Simulation summary

formula; space group; system; method; remark; result
TiMoN2; #164; -; DFT-LDA; -; density of electronic states g(E) within roughly 0.4 eV on either side of the Fermi level 0.362 states/eV per atom
CoCuTe4; P21/c; +1.5% biaxial strain in the (001) plane; DFT (PBEsol); -; "density of electronic states g(E) within roughly 0.4 eV on either side of the Fermi level 0.426 states/eV per atom; energy difference ΔE with respect to the unstrained lattice 4.649 meV/atom; avg. in-plane stress (+ = tension) 2.401 GPa"
NbSi5C3Ge3; P3m1; +1.2% biaxial strain in the (0001) plane; DFT (PBE); -; "density of electronic states g(E) within roughly 0.4 eV on either side of the Fermi level 0.281 states/eV per atom; energy difference ΔE with respect to the unstrained lattice 1.412 meV/atom; avg. in-plane stress (+ = tension) 1.573 GPa"
TiTaGeSi3; C222; -; LDA+SOC; -; density of electronic states g(E) within roughly 0.4 eV on either side of the Fermi level 0.304 states/eV per atom
Pd2Na; #194; -; DFT (PBEsol); -; density of electronic states g(E) within roughly 0.4 eV on either side of the Fermi level 0.638 states/eV per atom
MgFeCr4O8; #44; +1.5% uniaxial strain along [100]; DFT (PBE); doubtful; "density of electronic states g(E) within roughly 0.4 eV on either side of the Fermi level 0.212 states/eV per atom; degree of spin polarisation around EF -99.12 %"
Si2CGe; #8; +2.4% uniaxial strain along [100]; PBE+D3(BJ); -; density of electronic states g(E) within roughly 0.4 eV on either side of the Fermi level 0.187 states/eV per atom
ordered Ga1.5Al0.5BN3; #156; -; SCAN; -; density of electronic states g(E) within roughly 0.4 eV on either side of the Fermi level 0.057 states/eV per atom
HfZr2Ti3N6; #156; +0.5% biaxial strain in the (11-20) plane; DFT (PBE); -; "density of electronic states g(E) within roughly 0.4 eV on either side of the Fermi level 0.388 states/eV per atom; energy difference ΔE with respect to the unstrained lattice 0.815 meV/atom; avg. in-plane stress (+ = tension) 2.537 GPa"
TiPt3SSe7; #6; -; DFT-LDA; -; density of electronic states g(E) within roughly 0.4 eV on either side of the Fermi level 0.244 states/eV per atom
ordered ReS0.5SeTe0.5; #164; -; PBE+D3(BJ); -; "density of electronic states g(E) within roughly 0.4 eV on either side of the Fermi level 0.718 states/eV per atom; degree of spin polarisation around EF 9.35 %; maximum atom-resolved spin moment 0.370 Bohr magnetons"
Hf4Ni7Ge6; #229; -; SCAN; -; density of electronic states g(E) within roughly 0.4 eV on either side of the Fermi level 0.724 states/eV per atom
FeNiO2; #12; +1% uniaxial strain along [010], other dimensions held; RPBE; doubtful: the average over energy may be far from the value at the Fermi level itself, and can even change the other way; density of electronic states g(E) within roughly 0.4 eV on either side of the Fermi level 0.767 states/eV per atom
MgCr4Te8; #166; -; DFT (PBE); -; "density of electronic states g(E) within roughly 0.4 eV on either side of the Fermi level 0.440 states/eV per atom; degree of spin polarisation around EF 46.04 %; maximum atom-resolved spin moment 3.041 Bohr magnetons"
RuIr3Si8; #12; -; DFT (PBEsol); -; density of electronic states g(E) within roughly 0.4 eV on either side of the Fermi level 0.433 states/eV per atom
CoWP; #62; +2% uniaxial strain along [010]; PW91; -; "density of electronic states g(E) within roughly 0.4 eV on either side of the Fermi level 0.634 states/eV per atom; energy difference ΔE with respect to the unstrained lattice 3.287 meV/atom; uniaxial stress (+ tensile, − compressive) 4.693 GPa"